First-principles data

With HSE06+D3(BJ), we obtain for C7H8O2Te (P-1, triclinic) (at 1 GPa) a calculated electronic band gap of 2.7 eV.

Calculations on Ge1 In2 S1 (Pmm2, orthorhombic) with hybrid DFT (HSE06) yield a calculated electronic band gap of 0.3 eV.